Simulation summary

Q: What does r²SCAN give for monoclinic ordered Sn0.25Si0.75 in No. 6 (at the lattice parameters of GeSi3)?
A: The computed band gap Eg is 0.00 eV.

Q: What does LDA give for AlGaSb2 in P-4m2?
A: The atomic volume is 28.1 A^3/atom.

Q: What does HSE give for orthorhombic Si2N2O in No. 36 (under uniaxial strain of -1% in the [100] direction)?
A: The computed minimum direct band gap is 6.526 eV.

Q: What does GGA-PBEsol give for trigonal AlB2P2As in No. 156 ((10-10)-plane biaxial strain: +2%)?
A: The cell parameter along the c axis is 9.160 Å, the crystal density is 3.444 g/cm^3, the mean nearest-neighbour (NN) spacing is 2.086 Å, the minimum first-shell distance around Al is 2.376 Å, the distance from Al to its farthest first-shell neighbor is 2.418 Å and the out-of-plane strain normal to (10-10) is -1.210 %.

Task: estimate the GFN1-xTB (tight binding) result for Si5Ge3 in P-43m (-0.75% uniaxial strain along [110]) (remark: without LO-TO splitting).
Answer: maximum zone-center phonon frequency (no LO-TO splitting) 417 1/cm

Q: What does GGA-PBE give for a sheet of WSSe (+1.5% in-plane biaxial strain) (remark: doubtful: it includes the strain energy of another functional's geometry)?
A: The E_strain is -6.025 meV/atom.

Task: estimate the BLYP result for TiCr2Ge6 in C222 (-4.5% biaxial strain in the (001) plane, other dimensions held).
Answer: N(E) within ~0.2 eV of EF 0.362 states/eV per atom, spin polarisation near the Fermi level -24.21 %, maximum site-projected spin moment 1.132 μB, E_strain 40.55 meV/atom and mean in-plane normal stress in the tension-positive convention -10.78 GPa

Q: What does GGA-PBEsol give for NbVO5 in Cm (-1.6% biaxial strain in the (001) plane)?
A: The atomic volume is 12.7 A^3/atom.